Within r²SCAN, a (100) slab of CaFe2O4-type Ga2CaO4 (outermost layer Ca, subsurface O) is found to have a filled surface states above valence top of 0.31 eV, an empty surface states below conduction bottom of 0.52 eV and a tensile surface stress averaged over directions of 0.3 N/m.
The (010) surface of Sc2Mo3Ge4 (space group Pnma) (ending in Ge over Sc) was studied in r²SCAN, where its tensile surface stress averaged over directions equals 3.2 N/m.
Within r2SCAN+rVV10, a (101) slab of orthorhombic Ba2SiS4 (space group Pnma, no. 62) (outermost layer 2 S, subsurface Ba and S) is found to have a filled surface states above valence top of 0.54 eV, an empty surface states below conduction bottom of 0.36 eV and a tensile surface stress averaged over directions of 0.3 N/m.
CdI2-type HfTe2 was studied in r2SCAN+rVV10, where its states at Fermi level with spin-orbit coupling equals 0.21 per eV per atom.
Within r2SCAN+rVV10 with HSE06 band edges, a Va_S center in monoclinic BaGeSiS4 (space group P21/m, no. 11) (defect at 4f (0.29, 0.5, 0.59), synthesis conditions under which it forms most readily) (remark: further charges may be stable) is found to have a formation energy with Fermi level at valence band top (charge +2) of -0.81 eV, a formation energy with Fermi level at valence band top (charge +1) of 1.05 eV, a formation energy with Fermi level at valence band top (charge 0) of 1.72 eV, a formation energy with Fermi level at valence band top (charge -1) of 4.55 eV and a formation energy with Fermi level at valence band top (charge -2) of 7.75 eV.
A (001) slab of tetragonal GaPd3Ca2Si4 (space group P-4m2, no. 115) (outermost layer half a layer of Ca, subsurface Si) was studied in r²SCAN, where its work function equals 2.73 eV.
Within HSE06, Se vacancy in Cd2ZnTe2Se (space group Cmc21) is found to have a transition level above valence band (+2/0) of 0.73 eV and a transition level below conduction band (+2/0) of 1.02 eV.
A (110) slab of tetragonal NiHoB4 (space group I4/mmm, no. 139) (outermost layer B, subsurface Ho) was studied in r²SCAN, where its work function equals 3.60 eV.